{"formula": "cubic intermetallic ScHfZn₂ (110) surface", "sg": "Fm3̄m", "case": "9.3 Å thin film", "xc": "hybrid DFT (HSE06)", "remark": "doubtful: it includes the strain energy of another functional's geometry", "surface energy [J/m²]": 1.65}
{"formula": "hexagonal intermetallic ScZrCu₄Ga₂ (112̄0) surface", "sg": "P6̄m2", "case": "10.4 Å thin film", "xc": "hybrid DFT (HSE06)", "remark": "doubtful: it includes the strain energy of another functional's geometry", "surface energy [J/m²]": 1.79}
{"formula": "orthorhombic intermetallic Ca₆Zn₅Sn (100) surface", "sg": "Immm", "case": "7.7 Å thin film", "xc": "OFR2", "remark": "doubtful: it includes the strain energy of another functional's geometry", "surface energy [J/m²]": 0.74}
{"formula": "tetragonal intermetallic MnGaAl₂ (100) surface", "sg": "I4/mmm", "case": "5.6 Å thin film", "xc": "DFT (r2SCAN)", "surface energy [J/m²]": 1.34}
{"formula": "orthorhombic aluminum arsenate (100) surface", "sg": "Cmmm", "case": "9.0 Å thin film", "xc": "DFT (r2SCAN)", "surface energy [J/m²]": 2.62}
{"formula": "Mg7In2Ga2", "sg": "C2/m", "case": "(100) surface, 6.8 Å film", "xc": "hybrid DFT (HSE06)", "remark": "doubtful: it includes the strain energy of another functional's geometry", "surface energy [J/m²]": 0.69}
{"formula": "BeHgS2", "sg": "I-42d", "case": "(110) surface, 7.7 Å film", "xc": "WC", "remark": "doubtful: it includes the strain energy of another functional's geometry", "surface energy [J/m²]": 0.42}
{"formula": "TiPt2Al4", "sg": "R-3m", "case": "(0001) surface, 13.8 Å film", "xc": "HSE12s", "remark": "doubtful: it includes the strain energy of another functional's geometry", "surface energy [J/m²]": 1.55}